Calculated properties

Calculations on an H atom (neighbours Zn at 1.65 Å (which has 2 O), Zn at 1.79 Å (3 O); nearest O at 2.67 and 2.68 Å) at an O vacancy holding one H (charge 0; as H on metal; the missing O was bonded to 1 Ga and 3 Zn; nearest metals Zn at 1.6 Å, Ga at 1.9 Å, Zn at 2.3 Å, Zn at 2.3 Å and Ga at 3.2 Å) in a-Ga-Zn-O (cation ratio Ga:Zn = 1:5) with HSE06 on r2SCAN geometries (remark: not checked against measurements; a learned potential made the glass; it may ionize in a larger cell; this form is never the stable one in HSE06) yield an A_iso(¹H) of 203 MHz, a ¹H A-tensor principal value (smallest by absolute value) of 198 MHz, a ¹H hyperfine interaction along the principal axis of second-strongest coupling of 200 MHz and a principal ¹H hyperfine coupling constant of greatest magnitude of 211 MHz.
Calculations on an H atom (neighbours Zn at 1.71 Å (which has 3 O), Zn at 1.73 Å (4 O); nearest O at 2.89 and 2.97 Å) at an O vacancy holding one H (charge 0; as H on metal; the missing O was bonded to 2 In and 2 Zn; nearest metals Zn at 1.8 Å, Zn at 2.0 Å, Ga at 3.3 Å, In at 3.3 Å and In at 3.4 Å) in amorphous InGaZnO4 with a low mass density of 5.24 g cm⁻³ with LAK on r2SCAN geometries (remark: not checked against measurements; a learned potential made the glass; it may ionize in a larger cell; this form is never the stable one in HSE06) yield an A_iso(¹H) of 14.1 MHz, a ¹H A-tensor principal value (smallest by absolute value) of 12.8 MHz, a ¹H hyperfine interaction along the principal axis of second-strongest coupling of 13.4 MHz and a principal ¹H hyperfine coupling constant of greatest magnitude of 16.2 MHz.